First-principles data

We ran r²SCAN on GaNi3Zn2 (P4/mmm, #123) and found that its shortest Ni–Ga distance is 2.47 Å and its shortest Ni–Zn distance is 2.49 Å.
We ran r²SCAN on Sr2Ni2Sn2N (C2/m) and found that its shortest Ni–N distance is 1.74 Å, its shortest Ni–Sn distance is 2.55 Å and its shortest Sr–N distance is 2.74 Å.
When Ga3TiV2 (Cmmm, #65) is calculated with r²SCAN, the first-neighbor distance r(V–V) is 2.63 Å, the shortest V–Ga distance is 2.69 Å, the first-neighbor distance r(Ga–Ga) is 2.73 Å and the shortest Ti–Ga distance is 2.74 Å.
We ran r2SCAN+rVV10 on cesium dichloroiodate (R-3m, #166) and found that its shortest I–Cl distance is 2.56 Å and its shortest Cs–Cl distance is 3.46 Å.
When CeI8PbTl2 (P2/m, #10) is calculated with r2SCAN+rVV10, the shortest Ce–I distance is 2.98 Å, the shortest Pb–I distance is 3.17 Å and the shortest Tl–I distance is 3.29 Å.
When BaBr6TlY (P-31c, #163) is calculated with r2SCAN+rVV10, the shortest Y–Br distance is 2.80 Å, the shortest Ba–Br distance is 3.21 Å and the shortest Tl–Br distance is 3.29 Å.
When La8MgAg2 (C2/m) is calculated with r²SCAN, the shortest La–Ag distance is 3.18 Å and the shortest La–Mg distance is 3.31 Å.
We ran r2SCAN+rVV10 on HfInTe2 (P-3m1, #164) and found that its shortest Hf–Te distance is 2.88 Å and its shortest In–Te distance is 3.46 Å.
When SrCd2Br6·8H2O (P21212, #18) is calculated with r2SCAN+rVV10, the shortest O–H distance is 0.97 Å, the shortest H–Br distance is 2.35 Å, the shortest Sr–O distance is 2.55 Å and the shortest Cd–Br distance is 2.73 Å.
When NiRhSe4 (P2/m, #10) is calculated with r2SCAN+rVV10, the shortest Ni–Se distance is 2.38 Å and the shortest Rh–Se distance is 2.45 Å.
We ran r²SCAN on GeRu5V4 (P4/mmm, #123) and found that its shortest Ru–Ge distance is 2.58 Å and its shortest V–Ru distance is 2.58 Å.
We ran r2SCAN+U+rVV10 on Rb4Mn3SnCl12 (Im-3m) and found that its shortest Mn–Cl distance is 2.44 Å, its shortest Sn–Cl distance is 2.72 Å and its shortest Rb–Cl distance is 3.64 Å.
When Ag2ThCl6 (Pnnm) is calculated with r2SCAN+rVV10, the shortest Th–Cl distance is 2.70 Å and the shortest Ag–Cl distance is 2.72 Å.
When Mg4Pd5Sb4 (R3m, #160) is calculated with r²SCAN, the shortest Mg–Pd distance is 2.64 Å and the shortest Pd–Sb distance is 2.70 Å.
When La5As4S (Immm) is calculated with r2SCAN+rVV10, the shortest La–As distance is 3.03 Å and the shortest La–S distance is 3.06 Å.
When TlPuCl6 (R-3) is calculated with r2SCAN+U, the shortest Pu–Cl distance is 2.52 Å and the shortest Tl–Cl distance is 3.20 Å.